Compound	Space group	Case	Method	Remark	Substitution energy [eV]
Ca3Cu2Al7	C2/m	Ag substituting for Cu, 1 in 6	MACE-MPA-0 (machine-learned potential)	-	0.20
Ba1 Po1	#225	strontium substitutional on barium, site fraction 1/16	HSE	doubtful: it includes the strain energy of another functional's geometry	0.31
Al5 Ga1	#187	tin substitutional on gallium, site fraction 1/4	GGA-PBEsol	-	0.54
Cu2 Ni1 Pt1	#139	zinc substitutional on nickel, site fraction 1/8	PET-OMat-S (machine-learned potential)	-	-0.88
monoclinic Gd2O3	C2/m	Ce substituting for Gd (site 2 of 3), 1 in 12	PET-OMat-S (machine-learned potential)	-	0.28
WMoS2Te2	Pm	As substituting for Te (site 2 of 4), 1 in 8	rVV10	-	0.57
B6 Cr1 Hf2	#162	zirconium substitutional on hafnium, site fraction 1/6	GGA-PBEsol	-	0.06
Bi1 Sb3 Se6	#11	sulfur substitutional on selenium (site 4 of 6), site fraction 1/24	GGA-PBEsol	-	-0.08
Co1 Ru1 Sc2	#123	nickel substitutional on cobalt, site fraction 1/8	MACE-MPA-0 (machine-learned potential)	-	-0.43
chalcopyrite CdSiAs2	#122	selenium substitutional on cadmium, site fraction 1/10	HSE	-	2.07
Au1 K2 Sb1	#63	magnesium substitutional on gold, site fraction 1/8	HSE	doubtful: it includes the strain energy of another functional's geometry	0.99
As1 B5 N4	#44	aluminum substitutional on boron (next to 3 N), site fraction 1/25	r²SCAN	doubtful: the cell isn't fully relaxed	1.07